First-principles data

compound	space group	method	result
Mn3Ta(10-10) surface	P3m1	DFT (r2SCAN)	surface energy per unit area 2.3 J/m^2
Co7CdB16O32	C2	r²SCAN+U	heat of formation -2.3 eV per atom